Computed values

DFT-PBEsol run on YNiC2 [Amm2] finished: lowest optical vibration at Γ = 200 cm⁻¹, highest vibration at Γ, without the longitudinal shift = 1357 cm⁻¹, frequency of Y in step with its own copies = 151 cm⁻¹